Computed values

Compound & Symmetry & System & Functional & Remark & Formation energy E_f [eV] \\
\hline
hexagonal NiPdCo₄ & P-6m2 & neutral vacant Pd site, 54-atom cell, from the pure elements & PET-OMat-S (machine-learned potential) & - & 0.79 \\
orthorhombic In₄NP₃ & Pmm2 & neutral vacant N site, 32-atom cell, from the pure elements & SevenNet-0 (machine-learned potential) & - & -0.22 \\
cubic ordered Ba₀.₅Sr₀.₅Al₂ & F-43m & neutral vacant Ba site, 24-atom cell, from the pure elements & DFT-PBEsol & - & 2.06 \\
monoclinic Al₂GaIn₃P₆ & Pm & neutral P antisite on the Al site (site 1 of 2), 24-atom cell, from the pure elements & DFT (LDA) & doubtful: it includes the strain energy of another functional's geometry & 2.90 \\
monoclinic Al₄Ga₃BN₈ & Cm & neutral vacant N site (site 2 of 6), 48-atom cell, from the pure elements & DFT-PBEsol & - & 4.07 \\
TiCr2Mn & F-43m & neutral Cr-on-Ti antisite, 32-atom cell, from the pure elements & AM05 & doubtful: it includes the strain energy of another functional's geometry & 0.28 \\
orthorhombic Mo₂W₃Ta₃ & Amm2 & neutral Mo antisite on the Ta site (next to 2 Mo, 2 Ta and 4 W), 32-atom cell, from the pure elements & DFT-PBEsol & - & 0.00 \\
monoclinic In₈Mg₄Ba & C2/m & neutral In self-interstitial, 26-atom cell, from the pure elements & DFT-r2SCAN & doubtful & 1.43 \\
rhombohedral Sn₃Cu₂Au & R-3c & neutral vacant Sn site, 24-atom cell, from the pure elements & SG4 & doubtful: it includes the strain energy of another functional's geometry & 1.99 \\
monoclinic Cu₂MnO₅ & C2/m & neutral vacant O site (2-fold site), 32-atom cell, from the pure elements & vdW-DF2 & doubtful: it includes the strain energy of another functional's geometry & 3.00 \\
triclinic In₄Ba₉ & P-1 & neutral vacant Ba site (3-fold site), 26-atom cell, In-rich & AM05 & doubtful: it includes the strain energy of another functional's geometry & 1.09 \\
Mg2Zn2STe3 & Pm & neutral Te vacancy (site 2 of 3), 32-atom cell, from the pure elements & DFT (LDA) & doubtful: it includes the strain energy of another functional's geometry & 3.24 \\
tetragonal Pd₃CaSr₂Sb₄ & P-4m2 & neutral Pd antisite on the Sb site (site 2 of 3), 30-atom cell, from the pure elements & DFT-HSE06 & doubtful: it includes the strain energy of another functional's geometry & 0.24 \\
hexagonal Ni₆Pt₂LaCaB₂ & P6/mmm & neutral vacant Ni site, 36-atom cell, from the pure elements & SevenNet-l3i5 (machine-learned potential) & - & 1.60 \\
tetragonal ordered Ba₀.₈Ca₀.₂F₂ & I4/m & neutral vacant Ba site, 30-atom cell, from the pure elements & optB88-vdW & doubtful: it includes the strain energy of another functional's geometry & 14.33 \\
trigonal Pt₃TeSSe₄ & P3m1 & neutral Te antisite on the Se site (site 4 of 4), 36-atom cell, from the pure elements & r2SCAN+D3(BJ) & - & 0.04 \\
monoclinic Al₄ScLa & C2/m & neutral vacant Sc site, 36-atom cell, from the pure elements & DFT-PBEsol & - & 1.73 \\
tetragonal ordered Mg₀.₂Cd₀.₈S & I-4m2 & neutral Cd self-interstitial, 30-atom cell, from the pure elements & optB88-vdW & doubtful: it includes the strain energy of another functional's geometry & 3.10 \\
RhCoAl2 & Fm-3m & neutral Rh vacancy, 32-atom cell, from the pure elements & r2SCAN+rVV10 & - & 2.39 \\
GaRhSe₃ & - & neutral vacant Rh site in a sheet, 20-atom cell, from the pure elements & SCAN & doubtful: it includes the strain energy of another functional's geometry & 2.56 \\
orthorhombic TaCa₂Na₃O₆ & Fddd & neutral vacant Ca site, 24-atom cell, from the pure elements & SevenNet-0 (machine-learned potential) & - & 8.25 \\
Mg2IrAl3 & R-3m & neutral Ir vacancy, 24-atom cell, from the pure elements & PET-MAD-S 1.6 (machine-learned potential) & - & 2.98 \\
triclinic ordered Ga₀.₅Al₀.₅As₀.₅Sb₀.₅ & P1 & neutral As antisite on the Al site (site 1 of 3), 36-atom cell, from the pure elements & r2SCAN+SOC & doubtful: it includes the strain energy of another functional's geometry & 2.24 \\
orthorhombic Zn₄YCa & Immm & neutral vacant Ca site, 24-atom cell, from the pure elements & r2SCAN+rVV10+SOC & - & 2.83 \\
rhombohedral CrTi₃ZrC₅ & R3m & neutral Zr antisite on the Cr site, 40-atom cell, from the pure elements & SOGGA & doubtful: it includes the strain energy of another functional's geometry & -1.42 \\
Si5C2Sn3 & Cm & neutral Si vacancy (next to 3 C), 30-atom cell, from the pure elements & DFT-PBEsol & - & 4.03 \\
Al2TeSe4 & I4/m & neutral Al vacancy, 28-atom cell, from the pure elements & PBEsol+D3(BJ) & doubtful: it includes the strain energy of another functional's geometry & 4.35 \\
orthorhombic Al₄GaIn₂P₇ & Imm2 & neutral vacant In site, 28-atom cell, from the pure elements & TM & doubtful: it includes the strain energy of another functional's geometry & 4.16 \\
tetragonal In₂NiTe₄ & I-4 & neutral Te antisite on the In site (site 1 of 2), 35-atom cell, from the pure elements & DFT (LDA) & doubtful: it includes the strain energy of another functional's geometry & 1.26 \\
tetragonal Cu₅Sc₄Mg & P4/mmm & neutral vacant Sc site (site 1 of 2), 40-atom cell, from the pure elements & PET-OMat-S (machine-learned potential) & - & 2.25 \\
trigonal Ga₂InTeSe₂ & P3m1 & neutral vacant Ga site (next to 1 In and 3 Te), 48-atom cell, from the pure elements & MS0 & doubtful: it includes the strain energy of another functional's geometry & 2.01 \\
ZrTiSe2Te2 & - & neutral Ti-on-Te antisite in a sheet, 36-atom cell, from the pure elements & r2SCAN-L & doubtful: it includes the strain energy of another functional's geometry & 2.42 \\